First-principles data

zinc-blende GaP (space group F-43m), interstitial O, neutral | r²SCAN (remark: rough, as an atom is too loosely held to be harmonic) | O–P stretching force constant for the nearest P atom: 31.2 eV/Å² | O–Ga stretching force constant for the nearest Ga atom: 14.9 eV/Å² | radial O–Ga force constant k$_{r}$ (2nd closest neighbouring Ga atom): 0.8 eV/Å² | radial O–P force constant k$_{r}$ (2nd closest neighbouring P atom): 1.8 eV/Å² | k$_{stretch}$(O–P) for the 3rd nearest P: 1.7 eV/Å²